Computed values

1. Ru [P63/mmc], adsorbed atomic H on the (0001) surface, unreconstructed, with the A step (close-packed, with a square microfacet), on the vicinal (01-19) surface with terraces 10.5 Å wide on average, between A and B steps in turn, one H per 8.1 Å of step, with H in the terrace's middle, in an hcp hollow, bonded to 3 Ru of the terrace: DFT (PBEsol) (remark: not checked against measurements) energy relative to its best terrace site 0.08 eV
2. amorphous MoO3 with 4.1 OH per nm² (a model of molybdenum's native oxide), MoO2Cl2 adsorbed on a full inhibitor layer of 3-hexyne (bound by hexyne + H* → C6H11*; 2.7 per nm²), less one molecule per cell,, 1.46 nm² cell: transition-state theory on optB88-vdW//r2SCAN+rVV10 (remark: not checked against measurements; one patch of a glass that a learned potential made; with estimated vibrations) Arrhenius activation energy of molecular desorption (400 °C) 0.74 eV, log10 of the rate constant of molecular desorption in s⁻¹ (250 °C) 11.0, log10 of the rate constant of molecular desorption in s⁻¹ (400 °C) 12.6
3. zinc-blende indium monophosphide, vacant P lattice site, charge +3, no free-carrier scattering, 1e20 defects/cm³: r2SCAN + T-matrix and Boltzmann transport (remark: this method missed its lab check on dopants that give free carriers; the defect's scattering is probably a little low; a lower structure may have been missed; this charge state may not be the stable one) lattice thermal conductivity at 300 K (free paths limited by boundaries to 20 nm) 3.11 W/(m K), lattice thermal conductivity at 300 K (free paths limited by boundaries to 100 nm) 5.66 W/(m K), lattice thermal conductivity at 300 K (free paths limited by boundaries to 1000 nm) 9.01 W/(m K)
4. ferroelectric o-phase (Pca21) Hf₀.₅Zr₀.₅O₂ (001) layer between two grounded Ti-terminated TiN (111) contacts, 8 cation planes thick, ordered alloy, at -1% biaxial strain, rock-salt TiN strained to fit the film, abrupt single-domain model, polarization counted from cubic fluorite: TASK on r2SCAN+rVV10 geometries (remark: the same calculation in HSE06 missed its lab check) electron barrier (interface that the polarization points away from) 1.28 eV, electron barrier (interface that the polarization points toward) 1.13 eV, hole barrier (interface that the polarization points away from) 4.10 eV, hole barrier (interface that the polarization points toward) 4.25 eV
5. reaction 2 Ni(CO)4(g) + SiH4(g) → Ni2Si(s) + 8 CO(g) + 2 H2(g): r2SCAN+rVV10//rev-vdW-DF2 (remark: this method missed its lab check, putting depositions too far uphill) electronic reaction energy 4.14 eV, reaction free energy with each gas at 1 bar (200 °C) -0.70 eV, reaction free energy with each gas at 1 bar (300 °C) -1.62 eV, reaction free energy with each gas at 1 bar (400 °C) -2.53 eV
6. clean Cu(111) surface, reaction CH3S* + H2 → MeSH + H* at a full inhibitor layer of methanethiol (bound by MeSH → CH3S* + ½ H2; 6.1 per nm²), 1.48 nm² cell, gas at 10 Pa: transition-state theory on r2SCAN+rVV10 (remark: this method missed its lab check on layers' densities and losses) Arrhenius activation energy of desorption of the gaseous product (250 °C) 0.56 eV, log10 of the prefactor of desorption of the gaseous product in s⁻¹ (250 °C) 16.4, log10 of the rate constant of desorption of the gaseous product in s⁻¹ (250 °C) 10.9
7. quartz (silicon(IV) oxide) [No. 154], Sn_Si-C_Si pair, charge +1, spin 1/2, about C1 symmetry, nucleus: Sn with 4 O at 1.88 to 1.99 Å, part of the defect, 3.41 Å from the atom with the most spin: PBEsol on HSE06 geometries net spin on the atom (in its Voronoi cell) 0.000 electrons
8. cubic titanium(III) nitride [No. 225], ruthenium diffusion via vacancies, on Ti's site, paired with a vacancy of Ti: RPBE on r2SCAN geometries (remark: the same calculation in r2SCAN missed its lab check) activation energy of diffusion at a fixed vacancy concentration 2.99 eV
9. encounter complex in the gas-phase addition reaction of MoO₂Cl₂ with NH₃ yielding MoO(NH₂)(OH)Cl₂, singlet: ωB97X-D3(BJ) H-N distance (bond that the reaction breaks) 1.02 Å, H-N Mayer bond order (bond that the reaction breaks) 0.96, Mo-N distance (bond that the reaction forms) 2.29 Å, Mo-N Mayer bond order (bond that the reaction forms) 0.44, H-O distance (bond that the reaction forms) 2.81 Å, H-O Mayer bond order (bond that the reaction forms) 0.00
10. 4H-carborundum, F_C-B_C pair, 4H polytype, charge +1, spin 1/2, on the quasi-cubic site of C and the quasi-cubic site of C, about C1 symmetry, nucleus: B with 4 Si at 1.87 to 1.96 Å, part of the defect, 4.9 Å from the atom with the most spin: hybrid DFT (HSE06) (remark: this charge is never the stable one; in a test radical the isotropic part was over 25% off the all-electron value) isotropic ¹¹B hyperfine coupling a -1.24 MHz, axial ¹¹B hyperfine coupling b (A∥ = a + 2b) 1.37 MHz
11. bixbyite diindium trioxide [No. 206], Mn_In center, charge 0, spin 2, on the In site with 6 O at a mean 2.19 Å, about C2 symmetry, nucleus: In with 6 O at 2.16 to 2.24 Å, 3.75 Å from the atom with the most spin, mean of 2 alike: DD-PBE0 on HSE06 geometries quadrupole coupling eQVzz/h of ¹¹⁵In 158 MHz, net spin on the atom (in its Voronoi cell) 0.002 electrons
12. corundum (aluminum(III) oxide), Moᵢ center: DFT (r2SCAN) (remark: the spin is unsure; a lower state may be missing; the guest may have taken a host atom's site) unpaired electrons (charge +5) 1, unpaired electrons (charge +4) 2, unpaired electrons (charge +3) 3, local moment on the Mo atom (charge +5, in its PAW sphere) 0.84 μB, local moment on the Mo atom (charge +4, in its PAW sphere) 1.68 μB, local moment on the Mo atom (charge +3, in its PAW sphere) 2.52 μB
13. pristine Cu₂O(111), ordered monolayer of the carboxylic acid C13H26O2 (R-COOH → RCOO* + H*, R = dodecyl, H* on a surface anion), 3.23 molecules per nm², 1 per cell: rev-vdW-DF2 (remark: a non-stoichiometric surface may be more stable; protons moved, so the layer isn't quite the equation's product; includes a rearrangement of the surface) number of gauche bonds in the tails 0 per cell, mean number of bonds to the surface 1 per molecule, bond length from the molecule's O to the surface's Cu 1.86 Å
14. orthorhombic Ti₇Br₁₆ [No. 58]: RPBE//rev-vdW-DF2 (remark: has imaginary modes; open d shells are described poorly without a U; only collinear orders in a small cell were searched) net magnetic moment per formula unit 0.00 μB, largest atomic moment 1.46 μB
15. RhAl [Pm-3m], randomly placed Ru atoms on Rh sites, 11.8 per 100 lattice sites, or 24% of the Rh sites: LDA on PBEsol geometries density of states at the Fermi level 0.17 states/(eV atom)
16. amorphous InGaZnO₄ with a low mass density of 5.24 g cm⁻³, Ga atom (bonded to 4 O at 1.84 to 1.86 Å), defect-free, quenched sample 4: r2SCAN with semicore states (remark: such values missed their lab check; a learned potential made the glass) quadrupole coupling C_Q of ⁷¹Ga 9.6 MHz
17. aqueous half-reaction [CoF4(H2O)2]⁻ + e⁻ ⇌ [CoF4(H2O)2]²⁻: PBE0-D3(BJ)/SMD//B3LYP-D4 with 12 explicit outer waters (remark: the method's mean absolute error on like measurements is 0.19 V) standard reduction potential vs SHE 1.63 V
18. amorphous In-Zn oxide (In:Zn = 2:1), In atom (bonded to 5 O; 3.84 Å from the defect) at an O vacancy (charge +2; the missing O was bonded to 3 In; nearest metals In at 2.2 Å, In at 2.2 Å, In at 2.8 Å, In at 3.3 Å and In at 3.6 Å): LAK on r2SCAN geometries (remark: such values missed their lab check, which had only other elements; a learned potential made the glass; includes a lasting rearrangement of the glass) quadrupole coupling C_Q of ¹¹⁵In 301 MHz
19. c-elemental silicon, Cᵢ-Ge_Si pair, charge +1, Cs symmetry, atom: the defect's C, with 3 Si as neighbours: DFT (r2SCAN) on-site force constant (stiffest axis, with all other atoms held) 27.4 eV/Å², on-site force constant (middle axis, with all other atoms held) 25.4 eV/Å², on-site force constant (softest axis, with all other atoms held) 3.82 eV/Å²
20. acid hydrolysis reaction of Si(OH)₃-OTi(OH)₃ with H₃O⁺ (aqueous Si–O cleavage, Ti silicate cluster model), 3 further explicit waters, etchant at 1 mol/L, associative path: r2SCAN-D4/SMD//B3LYP-D4 (remark: this method missed its lab check; includes the metal's uptake of water; the metal may hold too few waters; forms with a further bridge, which can be much lower, were left out) Gibbs energy of the reactant complex relative to the separated reactants (25 °C) 9.4 kJ/mol, Gibbs energy of the first transition state relative to the separated reactants (Si-O forms, 25 °C) 59.3 kJ/mol, Gibbs energy of the first intermediate relative to the separated reactants (adduct, 25 °C) 44.6 kJ/mol, Gibbs energy of the second intermediate relative to the separated reactants (adduct, 25 °C) 58.4 kJ/mol, Gibbs energy of the third transition state relative to the separated reactants (Si-O breaks, 25 °C) 65.4 kJ/mol, Gibbs energy of the product complex relative to the separated reactants (25 °C) 28.2 kJ/mol
21. Si3Ge (P-4m2) with In on 2.08% of the Ge sites (2.5×10²⁰ cm⁻³), ordered alloy, periodic array of neutral dopants, at the undoped r2SCAN lattice, no spin-orbit coupling: LAK on r2SCAN geometries (remark: the same calculation in HSE06 missed its lab check) optical effective mass of the holes 0.355 m_e, unscreened plasma energy 0.988 eV
22. hexagonal aluminium nitride [No. 186], nitrogen recoil atom, wurtzite structure, bonded to 4 Al, 192-atom cell at 0 K, kicked about 3° off [11-20], 38° from pointing at a bonded neighbour, on a line that passes 0.2 Å from the N atom 3.1 Å ahead: r2SCAN molecular dynamics (remark: not checked against measurements) threshold displacement energy (for any lasting damage) 19.7 eV, threshold displacement energy (for a Frenkel pair, not necessarily of the struck atom) 19.7 eV
23. beta-trisilicon tetranitride, H_N center, 2c (on the threefold axis) N site, neutral, H relaxed off the site, 1e20 defects/cm³: PBEsol (partly with r2SCAN force constants) + T-matrix and Boltzmann transport (remark: the same calculation in r2SCAN missed its lab check; this method makes the pure crystal's conductivity far too high; rough, as an atom is too loosely held to be harmonic) mean phonon-defect scattering rate (2 THz) 8.4 ns⁻¹, mean phonon-defect scattering rate (3 THz) 48 ns⁻¹, mean phonon-defect scattering rate (4 THz) 160 ns⁻¹, mean phonon-defect scattering rate (6 THz) 130 ns⁻¹, mean phonon-defect scattering rate (8 THz) 130 ns⁻¹, mean phonon-defect scattering rate (12 THz) 120 ns⁻¹
24. parallel-stacked MoSe₂-on-WSe₂ heterobilayer in the AbA CaC configuration, sites lettered from the bottom, anions in capitals, strained to a common lattice, in an applied vertical field D/ε0, positive upward, atoms held fixed, steps are vacuum above minus below, without the applied field's own drop: r2SCAN+rVV10 (remark: not checked against measurements) electrostatic potential step at -2 V/nm -2207.9 mV, electrostatic potential step at -1 V/nm -1097.3 mV, electrostatic potential step at -0.4 V/nm -431.1 mV, electrostatic potential step at 0 V/nm 12.8 mV, electrostatic potential step at 0.4 V/nm 456.7 mV, electrostatic potential step at 1 V/nm 1122.6 mV